{"compound": "HgF", "space_group": "I4/mmm", "system": "at 2 GPa", "method": "LDA+SOC", "frequency of the lowest Γ-point optical mode (negative values denote imaginary frequencies) [cm-1]": 46.12}
{"compound": "Mo2ZrO8", "space_group": "C2/m", "method": "r2SCAN+D3(BJ)", "frequency of the lowest Γ-point optical mode (negative values denote imaginary frequencies) [cm-1]": 70.18}
{"compound": "IrCsS2", "space_group": "R-3m", "method": "vdW-DF-cx", "frequency of the lowest Γ-point optical mode (negative values denote imaginary frequencies) [cm-1]": 67.95}
{"compound": "AuAg2", "space_group": "I4/mmm", "system": "(001) in-plane biaxial strain of +3%", "method": "EAM (force field)", "frequency of the lowest Γ-point optical mode (negative values denote imaginary frequencies) [cm-1]": 88.92}
{"compound": "GaIn3Mg2O8", "space_group": "R-3m", "method": "r2SCAN", "frequency of the lowest Γ-point optical mode (negative values denote imaginary frequencies) [cm-1]": 88.68, "average κ_L at 300 K [W m-1 K-1]": 16.95, "κ_L perpendicular to c at 300 K [W m-1 K-1]": 17.07, "phonon thermal conductivity along the c-axis at 300 K [W m-1 K-1]": 16.72, "directionally averaged lattice thermal conductivity at 300 K without isotope scattering [W m-1 K-1]": 17.01}
{"compound": "Al5P4Sb", "space_group": "Imm2", "method": "GFN1-xTB (tight binding)", "frequency of the lowest Γ-point optical mode (negative values denote imaginary frequencies) [cm-1]": 39.71}
{"compound": "Mg2Ba2SeS3", "space_group": "Pmm2", "system": "+2% strain along the [001] axis, no transverse cell relaxation", "method": "PBEsol", "frequency of the lowest Γ-point optical mode (negative values denote imaginary frequencies) [cm-1]": 46.57, "mean electronic dielectric constant ε_∞": 5.342, "isotropically averaged refractive index n(λ → ∞)": 2.311}
{"compound": "ZnMg2O3", "space_group": "Immm", "system": "8 GPa", "method": "PBEsol", "frequency of the lowest Γ-point optical mode (negative values denote imaginary frequencies) [cm-1]": 171.4, "average κ_L at 300 K [W m-1 K-1]": 24.36, "directionally averaged lattice thermal conductivity at 300 K without isotope scattering [W m-1 K-1]": 25.18}